Simulation summary

Formula & Space group & Method & Magnetic ions' share of the states at the poorer edge of the gap by DMFT, taken as 0 if there is no gap or a wide band sets it [%] \\
\hline
Ge2Pd2Sr & #139 & r2SCAN+DMFT at 600 K with a fixed double counting & 0.00 \\